Simulation summary

Crystal	Symmetry	Case	Method	Remark	Result
baddeleyite-type HfO2	-	(Al_Hf + Al_Hf) complex, charge -1, spin 1/2, about C1 symmetry, nucleus: O with 1 Al at 1.85 Å and 2 Hf at 2.17 to 2.20 Å, 2.38 Å from the atom with the most spin	HSE06	this charge is never the stable one	a_iso(¹⁷O) -43.6 MHz; anisotropic ¹⁷O hyperfine coupling constant b (A∥ = a + 2b) -31.7 MHz; ¹⁷O CQ -2.72 MHz; asymmetry parameter of the electric-field-gradient (EFG) tensor 0.56; Voronoi spin population of the atom 0.187 electrons; Ns↑ − Ns↓ in the atom's PAW sphere 0.007 electrons
monoclinic ZrO2	P21/c	Nb on Zr's site, charge -1, spin 1, about C1 symmetry, nucleus: O with 3 Zr at 2.14 to 2.23 Å and 1 Nb at 2.23 Å, 2.23 Å from the atom with the most spin	DD-PBE0 on HSE06 geometries	-	a_iso(¹⁷O) 1.43 MHz; anisotropic ¹⁷O hyperfine coupling constant b (A∥ = a + 2b) -1.62 MHz; ¹⁷O CQ -0.78 MHz; Voronoi spin population of the atom 0.061 electrons
corundum (Al2O3)	-	point defect Se_O, charge +1, spin 1/2, about C2 symmetry, nucleus: O with 4 Al at 1.83 to 1.98 Å, 2.92 Å from the atom with the most spin, mean of 2 alike	r2SCAN on HSE06 geometries	this charge is never the stable one; in a test radical the isotropic part was over 25% off the all-electron value	a_iso(¹⁷O) -3.86 MHz; anisotropic ¹⁷O hyperfine coupling constant b (A∥ = a + 2b) -2.41 MHz
magnesium oxide MgO	-	point defect Tc_Mg, charge +1, spin 1, about D4h symmetry, nucleus: O with 1 Tc at 2.05 Å and 5 Mg at 2.14 to 2.19 Å, 2.05 Å from the atom with the most spin, mean of 2 alike	DD-PBE0 on HSE06 geometries	-	a_iso(¹⁷O) -2.47 MHz; anisotropic ¹⁷O hyperfine coupling constant b (A∥ = a + 2b) 4.11 MHz; ¹⁷O CQ -2.34 MHz; Voronoi spin population of the atom 0.098 electrons